{"compound": "BaAl₂TiO₆", "space_group": "R32, No. 155", "method": "SCAN", "remark": "doubtful: it includes the strain energy of another functional's geometry", "formation energy [eV per atom]": -3.04}
{"compound": "NaPbHfNbO6", "space_group": "F-43m", "method": "MS2", "remark": "doubtful: it includes the strain energy of another functional's geometry", "formation energy [eV per atom]": -2.51}
{"compound": "Rb₂PdH₆", "space_group": "Fm3̄m, No. 225", "method": "WC", "bulk modulus [GPa]": 14}
{"compound": "Ag₂CuInS₄", "space_group": "I4̄2m, No. 121", "system": "-0.8% equibiaxial strain in (001)", "method": "r²SCAN", "theoretical band gap [eV]": 0.00}
{"compound": "IrRh₆In", "space_group": "P4/mmm, No. 123", "system": "under uniaxial strain of +1.5% in the [001] direction", "method": "WC", "theoretical band gap [eV]": 0.00}
{"compound": "C₂HBr₅", "space_group": "Pnma, No. 62", "system": "pressurized to 1.5 GPa", "method": "r2SCAN+D3(BJ)", "volume [Å³ per atom]": 22.6}
{"compound": "Ir2ZnGa", "space_group": "Fm-3m", "method": "r²SCAN", "volume [Å³ per atom]": 13.7}
{"compound": "Na₂Hg₂GeSn", "space_group": "P6̄m2, No. 187", "method": "PBEsol+SOC", "lowest optical phonon at the zone centre (negative if imaginary) [cm⁻¹]": -46.17}
{"compound": "Ru3CuAl4", "space_group": "Pmmm", "method": "r²SCAN", "reflectance at 589 nm [%]": 50.77, "refractive index at 589 nm": 3.130, "extinction coefficient at 589 nm": 2.894, "refractive index at 193 nm": 2.458, "extinction coefficient at 193 nm": 1.603}
{"compound": "PtCuPTe₂", "space_group": "Cmc2₁, No. 36", "method": "optB88-vdW", "formation energy [eV per atom]": -0.10}
{"compound": "Ga2Al2NAs3", "space_group": "P-4m2", "system": "+2.25% biaxial strain in the (001) plane, other dimensions held", "method": "PBEsol+D3(BJ)", "theoretical band gap [eV]": 0.39}
{"compound": "NbRu₄Al₃", "space_group": "P4/mmm, No. 123", "method": "HSE06", "lowest optical phonon at the zone centre (negative if imaginary) [cm⁻¹]": 154.9}
{"compound": "Li₂CaAg₂Sb₂", "space_group": "R3̄m, No. 166", "system": "lattice fixed to that of Li₂CaAg₂As₂", "method": "HSE06", "theoretical band gap [eV]": 0.00}
{"compound": "La2TiZnAs2O2", "space_group": "P-4m2", "method": "HSE06", "volume [Å³ per atom]": 19.2}
{"compound": "MgGaAlSe₂TeS", "space_group": "P1, No. 1", "system": "P1-ordered, unlike-pair fraction 67%", "method": "PBEsol", "formation energy [eV per atom]": -0.79}
{"compound": "SrMgSn₂O₆", "space_group": "R3, No. 146", "method": "HSE06", "theoretical band gap [eV]": 4.12}
{"compound": "Co5PtCu", "space_group": "I4mm", "method": "AM05", "density of states within about 0.2 eV of the Fermi level [states/eV per atom]": 1.033, "spin polarisation near the Fermi level [%]": -67.90, "largest spin moment on one atom [μB]": 1.654}
{"compound": "TaCo", "space_group": "P4/mmm, No. 123", "method": "HSE06", "remark": "doubtful: a missing or small moment may come from starting with too little spin, or none", "density of states within about 0.2 eV of the Fermi level [states/eV per atom]": 0.739, "mean Fermi velocity [10⁵ m/s]": 5.687}
{"compound": "zinc-blende CdS", "space_group": "F4̄3m, No. 216", "method": "LDA", "electron effective mass [electron masses]": 0.10, "measured": "CdS (P63mc): electron mass 0.2 m_e (0 K)"}
{"compound": "Sn₂CdHgTe₄", "space_group": "P2/m, No. 10", "method": "N12", "density of states within about 0.2 eV of the Fermi level [states/eV per atom]": 0.268}
{"compound": "SrSiVSbO₈", "space_group": "P3, No. 143", "method": "PET-OMat-S (machine-learned potential)", "elastic constant C44 [GPa]": 35.63, "Poisson's ratio (Hill average)": 0.251, "longitudinal speed of sound in a polycrystal [km/s]": 4.365, "transverse speed of sound in a polycrystal [km/s]": 2.516, "elastic Debye temperature [K]": 347.4}
{"compound": "Mo₂NiCo", "space_group": "P4/mmm, No. 123", "method": "BLYP", "remark": "doubtful: it includes the strain energy of another functional's geometry", "formation energy [eV per atom]": 0.07}
{"compound": "Ca₂NiN₂", "space_group": "I4/mmm, No. 139", "system": "shear strain of +3.6% between the [001] and [110] directions", "method": "PBEsol", "remark": "doubtful: it relaxed to a cell whose proportions differ from the given one's by over 8%", "magnetic moment [μB per atom]": 0.00}
{"compound": "Mn₃NbIn₈", "space_group": "P3m1, No. 156", "system": "pressurized to 10 GPa", "method": "PBEsol+DMFT", "theoretical band gap [eV]": 0.00}
{"compound": "TlSnGaF₆", "space_group": "P3, No. 143", "method": "LDA", "hole mass (harmonic mean over directions) [m_e]": 1.911}
{"compound": "FePdSb", "space_group": "P4/nmm, No. 129", "method": "HSE06", "theoretical band gap [eV]": 0.00}
{"compound": "InGa4AlP6", "space_group": "Pmm2", "system": "+3% uniaxial strain along [001]", "method": "r²SCAN", "hole mass (harmonic mean over directions) [m_e]": 0.249, "energy relative to the unstrained cell [meV/atom]": 5.721, "uniaxial stress, positive in tension [GPa]": 3.027}
{"compound": "VW₃Se₈", "space_group": "Pmm2, No. 25", "system": "-1.5% equibiaxial strain in (010)", "method": "rev-vdW-DF2", "volume [Å³ per atom]": 19.9}
{"compound": "Hf3ZrPd4Ge4", "space_group": "Pm", "system": "-1% biaxial strain in the (001) plane", "method": "r²SCAN", "energy relative to the unstrained cell [meV/atom]": 3.107, "mean in-plane stress, positive in tension [GPa]": -2.989}
{"compound": "Ru₃AgCo₃", "space_group": "R3m, No. 160", "method": "PET-OMat-S (machine-learned potential)", "bulk modulus [GPa]": 192}
{"compound": "Pt₂CuSi", "space_group": "Fmmm, No. 69", "method": "PBEsol", "density of states within about 0.2 eV of the Fermi level [states/eV per atom]": 0.274}
{"compound": "TiCo5Pt4", "space_group": "P4/mmm", "method": "PBEsol", "reflectance at 589 nm [%]": 63.75, "refractive index at 589 nm": 2.793, "extinction coefficient at 589 nm": 4.053, "refractive index at 193 nm": 1.264, "extinction coefficient at 193 nm": 1.900}